crystal; space group; theory; result
Hf3Zr3AlSb2; P-62m; DFT (r2SCAN); "average atomic basin volume of hafnium from Bader analysis 18.9 Å^3; average atomic basin volume of zirconium from Bader analysis 18.3 Å^3; average atomic basin volume of aluminum from Bader analysis 22.0 Å^3; average atomic basin volume of antimony from Bader analysis 31.3 Å^3"
CrO3; Amm2; r2SCAN+rVV10; "average atomic basin volume of chromium from Bader analysis 7.1 Å^3; average atomic basin volume of oxygen from Bader analysis 16.6 Å^3"